First-principles data

Compound  Symmetry  Method  Result
Ga2Y  No. 191  r2SCAN+rVV10  lowest optical vibration at Γ 53 cm⁻¹; highest vibration at Γ, without the longitudinal shift 278 cm⁻¹
Ag2MgSiSe4  I-4  r2SCAN+rVV10  lowest optical vibration at Γ 15 cm⁻¹; highest vibration at Γ, with the longitudinal shift 424 cm⁻¹